First-principles data

| compound | space group | system | functional | result | expt. |
|---|---|---|---|---|---|
| monoclinic bismuth scandate | - | - | r2SCAN+rVV10 | bulk modulus 103 GPa | - |
| (1 1 1)-oriented monoclinic BiInO4 surface | P2/c, no. 13 | - | r2SCAN+rVV10 | ionization energy 6.16 eV | - |
| FeNiSb4 | P21 | no spin | r²SCAN | atomic volume 20.4 A^3/atom | - |
| Sr2CaF6 | I4/mmm | - | HSE | theoretical bandgap energy 9.06 eV | - |
| (1 3 0)-oriented orthorhombic Zr5Rh surface | Cmcm, no. 63 | - | r²SCAN | work function φ 3.68 eV | - |
| (10-11)-oriented trigonal Al2IrO6 surface | P321, no. 150 | - | r²SCAN | ionization energy 6.62 eV | - |
| MgInCl3 | P63/mmc | - | r2SCAN+rVV10 | atomic volume 24.9 A^3/atom | - |
| (1 1 0)-oriented D022-TiGa3 surface | - | - | r²SCAN | work function φ 4.23 eV | - |
| LaMgNi4 | F-43m | - | r²SCAN | theoretical density 7.45 g/cm³; decomposition energy (negative if stable) -11 meV/atom; E_coh 4.28 eV atom⁻¹; density of states at the Fermi level 0.63 per eV per atom | - |
| tetragonal LiYF4 (YLF) | I4_1/a, no. 88 | - | HSE | theoretical direct band gap 10.34 eV | band gap 10.48 eV |
| Zr3Cu3O | Fd-3m | u: 3.0, double counting: fixed, bands: pbesol, kelvin: 600 | PBEsol+DMFT at 600 K with U = 3 eV and a fixed double counting | magnetic-ion contribution to the states at the poorer edge of the DMFT gap (0 if there is no gap or a wide band sets it) 0.00 % | - |
| orthorhombic CuCrSnTe4 | Imma, no. 74 | - | r²SCAN | atomic volume 27.8 A^3/atom | - |